DFT results

- a-InGaZnO4 (low density, 5.53 g/cc), O atom (neighbours Ga at 1.81 Å (which has 4 O), Zn at 2.11 Å (4 O), In at 2.24 Å (4 O), In at 2.49 Å (5 O); 2.14 Å from the defect) at an O vacancy (charge +2; the missing O was bonded to 2 In and 1 Ga; nearest metals In at 2.2 Å, Ga at 2.3 Å, In at 2.4 Å, In at 3.3 Å and Ga at 3.6 Å): r2SCAN with half a core hole (remark: such values missed their lab check; a learned potential made the glass) O K-edge NEXAFS onset shift referenced to the same atom without the defect -0.46 eV, O K-edge absorption centroid shift relative to the same atom without the defect -0.39 eV